compound & space group & system & theory & remark & specific surface energy [J/m²] \\
\hline
Bi5InMg6 & P-1 & (010)-oriented surface, 6.5 Å thick layer & BEEF-vdW & doubtful: it includes the strain energy of another functional's geometry & 0.47 \\